{"compound": "Hf2ZrN2", "space_group": "#160", "system": "O_N (site 1 of 2), 1/14 substitution", "method": "r²SCAN+D3(BJ)-ATM", "remark": "doubtful: it includes the strain energy of another functional's geometry", "ΔE_sub [eV]": -1.51}
{"compound": "InGaAsSb", "space_group": "#115", "system": "Se_As (next to 4 Ga), 1/8 substitution", "method": "SOGGA", "remark": "doubtful: it includes the strain energy of another functional's geometry", "ΔE_sub [eV]": -0.13}
{"compound": "rhombohedral MoB2", "system": "N_B (site 2 of 2), 1/16 substitution", "method": "r2SCAN", "ΔE_sub [eV]": 4.30}
{"compound": "WMo3Se6Te2", "space_group": "#8", "system": "P_Se (site 1 of 3), 1/12 substitution", "method": "PBEsol", "remark": "doubtful: it includes the strain energy of another functional's geometry", "ΔE_sub [eV]": 1.10}